Simulation summary

A Zn atom (bonded to 5 O; 3.78 Å from the defect) at interstitial H (charge -1; as a hydroxyl; nearest metals Ga at 2.5 Å, In at 2.6 Å, In at 2.8 Å, In at 2.8 Å and In at 3.1 Å) in InGaZnO4 in a low-density amorphous state at 5.24 g/cm³ was studied in HSE06 on r²SCAN geometries (remark: such values missed their lab check; a learned potential made the glass; metals trap two of the electrons, and in HSE06 such forms are almost never as stable as charge +1), where its ⁶⁷Zn quadrupole coupling C_Q (eQV_zz/h) equals 18.8 MHz.